Calculated properties

Sc2Rh5CuB2 (P4/mbm), Ga substituting for B, 1 in 8; optB88-vdW (remark: doubtful: it includes the strain energy of another functional's geometry); substitution energy 1.19 eV
tetragonal yttrium ruthenium silicide YRuSi (P4/nmm), titanium substitutional on ruthenium (Ti(Ru)), on 1 of 8 sublattice sites; rMS-RPBEl; electronic density of states near the Fermi level (within about 0.4 eV) 0.681 states/eV per atom
orthorhombic hafnium monoboride (Cmcm); BEEF-vdW; electronic density of states near the Fermi level (within about 0.2 eV) 0.511 states/eV per atom; avg. Fermi velocity v_F 4.365 10⁵ m/s
tetragonal intermetallic La3Cu2Zn (P4/mmm), (110) surface, t_film = 10.3 Å; vdW-DF3-opt2 (remark: doubtful: it includes the strain energy of another functional's geometry); E_surf 0.95 J/m²
monoclinic Bi4OSTe4 (P2/m); SevenNet-l3i5+D3(BJ) (machine-learned potential); bulk elastic modulus 41 GPa
HfZrIr3W (R3m); optB88-vdW (remark: doubtful: the cell and its end members may not have kept one structure); mixing energy relative to HfZrW4 and HfZrIr4 in the F-43m structure -103.9 meV/atom
trigonal Al3As2GaSb2 (P3m1), (11-20) surface, t_film = 8.3 Å; HSE06; calculated band gap E_g 1.93 eV
MgPb2SSe2 (Imm2), (010) surface, 8.8 Å film; HSE06; calculated band gap E_g 1.25 eV